rhombohedral WTl3O3F3 (R3), under 2 GPa pressure by AM05 -> hole mass (harmonic mean over directions) 2.381 m_e
Pb5Se4Te (I4/m) by r2SCAN -> hole mass (harmonic mean over directions) 0.140 m_e, shear modulus (Hill average) 27.28 GPa, Young's modulus (Hill average) 69.04 GPa, elastic constant C11 110.7 GPa, elastic constant C12 26.20 GPa
tetragonal Rb2CsAsO4 (I-42m) by HSE06 (remark: doubtful) -> hole mass (harmonic mean over directions) 4.156 m_e
monoclinic lithium niobium oxide LiNb3O8 (P21/c) by TASK (remark: doubtful) -> hole mass (harmonic mean over directions) 2.436 m_e
orthorhombic cesium palladium selenide Cs2PdSe2 (Immm) by PBEsol -> hole mass (harmonic mean over directions) 1.029 m_e
monoclinic C3Cl3N3 (C2/c), under 8 GPa pressure by LDA -> hole mass (harmonic mean over directions) 1.315 m_e
monoclinic TiGeO4 (Cm) by LDA+U -> hole mass (harmonic mean over directions) 4.441 m_e
orthorhombic Zn2Mg2SSe2Te (Amm2) by LDA -> hole mass (harmonic mean over directions) 0.302 m_e
monoclinic C8H8BrNSe2 (P21), under 2 GPa pressure by r2SCAN (remark: doubtful) -> hole mass (harmonic mean over directions) 2.388 m_e
monoclinic magnesium cadmium zinc oxide Mg2Cd3ZnO6 (P2/m), [010] axis strained uniaxially by -1.5% by r2SCAN (remark: doubtful) -> hole mass (harmonic mean over directions) 0.801 m_e
triclinic cesium gallium bromide CsGaBr6 (P1) by r2SCAN (remark: doubtful) -> hole mass (harmonic mean over directions) 2.001 m_e
tetragonal intermetallic Be8CoIrAl2 (P-4m2) by r2SCAN -> hole mass (harmonic mean over directions) 0.298 m_e